First-principles data

We ran r²SCAN+D3(BJ) on HfSSe [R3m] (-1.2% uniaxial strain along [1-100]) and found that its energy relative to the unstrained cell is 1.450 meV/atom and its uniaxial stress, positive in tension is -1.574 GPa. When CdCaAsI [Pmm2] (+3% uniaxial strain along [001]) is calculated with MACE-MPA-0 (machine-learned potential), the energy relative to the unstrained cell is 1.840 meV/atom and the uniaxial stress, positive in tension is 0.548 GPa. When cubic BaTiO3 [Pm-3m] (-1.6% biaxial strain in the (001) plane) is calculated with DFT-LDA, the energy relative to the unstrained cell is 8.369 meV/atom and the mean in-plane stress, positive in tension is -6.799 GPa. We ran r2SCAN meta-GGA on Ti2SrBaO6 [Amm2] (+3% biaxial strain in the (001) plane) and found that its energy relative to the unstrained cell is 23.51 meV/atom and its mean in-plane stress, positive in tension is 9.469 GPa. When TaTiSr2O6 [P4/mmm] (+0.75% shear strain between [110] and [001]) is calculated with PET-OMat-S (machine-learned potential), the energy relative to the unstrained cell is 0.183 meV/atom and the shear stress is 0.585 GPa. When zircon-type ThGeO4 (-3% uniaxial strain along [100], other dimensions held) is calculated with SevenNet-0 (machine-learned potential), the energy relative to the unstrained cell is 11.72 meV/atom and the uniaxial stress, positive in tension is -8.828 GPa. We ran DFT-LDA on WSTe [P-3m1] (-2.25% biaxial strain in the (0001) plane) and found that its energy relative to the unstrained cell is 16.25 meV/atom and its mean in-plane stress, positive in tension is -5.793 GPa. We ran MACE-MPA-0 (machine-learned potential) on In4NPAs2 [R3m] (-1.5% uniaxial strain along [0001]) and found that its energy relative to the unstrained cell is 1.703 meV/atom and its uniaxial stress, positive in tension is -1.441 GPa.